First-principles data

| Compound | Case | Theory | Result |
|---|---|---|---|
| the gas-phase ligand exchange AlH(CH3)Cl + SiH4 → AlH2Cl + SiH3CH3 | - | ωB97X-D3(BJ) | length of the reacting Al–C bond in the first reactant 1.94 Å; Mayer bond order in reactant 1 of the Al–C bond involved in the reaction 1.10; Hirshfeld stockholder charge of the first reactant's aluminum atom 0.55 e; length of the reacting Si–H bond in the second reactant 1.48 Å; Mayer bond order (MBO) of the reactive Si–H bond in the second reactant 0.96; Hirshfeld (stockholder) charge of silicon in the second reactant 0.29 e |
| ligand-exchange pathway from SnH3(CH3) + AlH3 to SnH4 + AlH2(CH3) in the gas phase | - | ωB97X-D3(BJ) | length of the newly formed Al–C bond in the second product 1.95 Å; Mayer bond order (MBO) of the newly formed Al–C bond in the second product 1.07; Hirshfeld charge on Al in the second product 0.52 e |
| the transition state of the gas-phase protolysis Al(C2H5)2(NH2) + NH3 → Al(C2H5)(NH2)2 + C2H6 | singlet path | ωB97X-D3(BJ) | Al-C distance (breaking bond) 2.17 Å; Mayer bond order (MBO) of the Al–C bond being broken 0.58; H-N distance (breaking bond) 1.31 Å; Mayer bond order (MBO) of the H–N bond being broken 0.43; forming Al–N bond length 1.93 Å; Mayer bond order of the incipient Al···N bond 0.68 |
| AlH(CH3)2 + BBr3 → AlH(CH3)Br + BBr2CH3 ligand-exchange transition state in the gas phase | singlet pathway | ωB97X-D3(BJ) | Al-C distance (breaking bond) 2.00 Å; Mayer bond order (MBO) of the Al–C bond being broken 0.90; B-Br distance (breaking bond) 1.97 Å; Mayer bond order (MBO) of the B–Br bond being broken 1.07; forming Al–Br bond length 2.61 Å; Mayer bond order of the incipient Al···Br bond 0.37 |
| transition state of the gas-phase ligand exchange TiCpCl3 + Al(CH3)3 → Ti(CH3)Cl3 + Al(CH3)2Cp | step 1 of 2 on the singlet surface | ωB97X-D3(BJ) | d(Al–C) for the bond formed by the reaction 2.28 Å; Al-C Mayer bond order (bond formed by the reaction) 0.45 |
| the gas-phase reaction Al(CH3CH(CH3)O)(CH3)2 + Si(NH2)(OSiH3)3 → Al(CH3CH(CH3)O)(CH3)(NH2) + Si(CH3)(OSiH3)3 | second reactant: a molecular model of an amino group on oxide; surface modeled: silicon oxynitride | ωB97X-D3(BJ) | length of the reacting Al–C bond in the first reactant 1.95 Å; Mayer bond order in reactant 1 of the Al–C bond involved in the reaction 1.08; Hirshfeld stockholder charge of the first reactant's aluminum atom 0.61 e; length of the reacting Si–N bond in the second reactant 1.70 Å; Mayer bond order (MBO) of the reactive Si–N bond in the second reactant 1.31; Hirshfeld charge of the reacting Si atom in the second reactant 0.58 e |
| the transition state of the gas-phase ligand exchange Al(C2H5)(CH3)Cl + Zn(C2H5)2 → Al(C2H5)2Cl + Zn(C2H5)(CH3) | singlet path | ωB97X-D3(BJ) | Al-C distance (breaking bond) 2.04 Å; Mayer bond order (MBO) of the Al–C bond being broken 0.79; Zn-C distance (breaking bond) 2.53 Å; Mayer bond order (MBO) of the Zn–C bond being broken 0.20; forming Al–C bond length 2.01 Å; Mayer bond order of the incipient Al···C bond 0.83 |
| product adduct in the gas-phase ligand-exchange reaction of InH2(CH3) with AlH3 to give InH3 and AlH2(CH3) | singlet state | ωB97X-D3(BJ) | d(Al–C) for the bond formed by the reaction 1.95 Å; Al-C Mayer bond order (bond formed by the reaction) 1.09 |